Calculations on the reaction MoO2Cl2 → MoO2Cl* + Cl* on hydroxylated hexagonal La2O3(0001), with 10.0 OH per nm² (1.20 nm² cell, gas at 10 Pa) with transition-state theory on ωB97M-V//r²SCAN+rVV10 (remark: r2SCAN+rVV10 missed its lab check on sticking probabilities; a higher saddle may lie on the way; an unconfirmed saddle; other bonds change too; the product is barely a minimum; the slab has a lower form; the surface has many forms, and lower ones may exist; with estimated vibrations) yield a log10 of the reverse rate constant in s⁻¹ (250 °C) of 12.5.
Calculations on the reaction [C4H9O3P]H* + Ru(EtCp)2 → [C4H9O3P]Ru(EtCp)* + EtCpH (Ru(EtCp)2 = bis(ethylcyclopentadienyl)ruthenium) at a full inhibitor layer of butylphosphonic acid (bound by BuPO3H2 + OH* → PC4H10O3* + H2O; 3.4 per nm²) on amorphous MoO3 with 4.1 OH/nm² (model of the native oxide on Mo) (in-plane cell area 1.46 nm², pressure of the gas 10 Pa) with transition-state theory on optB88-vdW//r²SCAN+rVV10 (remark: not checked against measurements; a structure isn't fully relaxed; its electronic state is in doubt; may be too low, as electrons probably enter the slab's coarsely sampled conduction band; one patch of a glass that a learned potential made; with estimated vibrations) yield a log10 of the reverse rate constant in s⁻¹ (250 °C) of 3.4, a Arrhenius activation energy of desorption of the gaseous product (250 °C) of 1.60 eV and a log10 of the rate constant of desorption of the gaseous product in s⁻¹ (250 °C) of 2.9.
With transition-state theory on rev-vdW-DF2//r²SCAN+rVV10, we obtain for the reaction C4H11OSi* → CH3* + C3H8OSi* at a full inhibitor layer of methoxytrimethylsilane (bound by SiMe3(OMe) → SiC4H11O* + ½ H2; 2.6 per nm²) on bare Mo(110) (1.54 nm² cell) (remark: r2SCAN+rVV10 missed its lab check on layers' densities and losses; a higher saddle may lie on the way; other bonds change too; the products may lie far above their lowest places; with estimated vibrations) a log10 of the reverse rate constant in s⁻¹ (250 °C) of 6.8.
Calculations on the reaction Ge-H* + RuO4 → Ge-(RuO4·H)* on Si0.5Ge0.5(100):OH,H with OH on Si and H on Ge in each dimer, alternating sides along the row (in-plane cell area 1.22 nm², pressure of the gas 10 Pa) with transition-state theory on r²SCAN+rVV10 (remark: this method missed its lab check on sticking probabilities; a lower, reacted state exists; its electronic state is in doubt; one random arrangement of the alloy) yield a log10 of the reverse rate constant in s⁻¹ (250 °C) of -10.4 and a log10 of the reaction probability per collision (250 °C) of 0.0.
With transition-state theory on r²SCAN+rVV10, we obtain for the reaction O-[C3H9Si]* + HfCl4 → O-HfCl3* + [C3H9Si]Cl at a full inhibitor layer of (dimethylamino)trimethylsilane (bound by SiMe3(NMe2) + H* → SiC3H9* + C2H7N; 3.4 per nm²) on a-TiO2 (4.1 OH/nm²) (in-plane cell area 1.46 nm², pressure of the gas 10 Pa) (remark: not checked against measurements; from a constrained structure, not a true saddle; includes a rearrangement of the surface; one patch of a glass that a learned potential made; the top may be a constrained point on the way into the layer; with estimated vibrations) a log10 of the reverse rate constant in s⁻¹ (250 °C) of 0.8.
Calculations on the reaction Ru(tmm)(CO)3 → Ru(tmm)(CO)2* + CO* (Ru(tmm)(CO)3 = tricarbonyl(trimethylenemethane)ruthenium) at a full inhibitor layer of dichlorodimethylsilane (bound by SiMe2Cl2 → SiC2H6Cl* + Cl*; 1.7 per nm²), less one molecule per cell, on TiN (100), bare (in-plane cell area 1.78 nm², pressure of the gas 10 Pa) with transition-state theory on optB88-vdW//r²SCAN+rVV10 (remark: not checked against measurements; from a constrained structure, not a true saddle; with estimated vibrations) yield a log10 of the reverse rate constant in s⁻¹ (250 °C) of 10.1.
With transition-state theory on r²SCAN+rVV10, we obtain for the reaction O-H* + MoCl5 → O-MoCl4* + HCl at a full inhibitor layer of (dimethylamino)trimethylsilane (bound by SiMe3(NMe2) + H* → SiC3H9* + C2H7N; 3.4 per nm²), less one molecule per cell, on (2×1)-reconstructed Si(100) with each dimer capped by one OH and one H (OH groups all on the same side of the row) (in-plane cell area 1.18 nm², pressure of the gas 10 Pa) (remark: not checked against measurements; its electronic state is in doubt; with estimated vibrations) a log10 of the reverse rate constant in s⁻¹ (400 °C) of 3.2 and a log10 of the reaction probability per collision (400 °C) of -7.5.
With transition-state theory on optB88-vdW//r²SCAN+rVV10, we obtain for the reaction Hf(NMe2)4 → C8H23HfN4* + H* (by C-H scission; Hf(NMe2)4 = tetrakis(dimethylamido)hafnium) at a full inhibitor layer of pinacolborane (bound by HBpin → BC6H12O2* + ½ H2; 2.7 per nm²), less one molecule per cell, on bare tungsten(110) (in-plane cell area 1.48 nm², pressure of the gas 10 Pa) (remark: not checked against measurements; other bonds change too; with estimated vibrations) a log10 of the reverse rate constant in s⁻¹ (250 °C) of 0.1.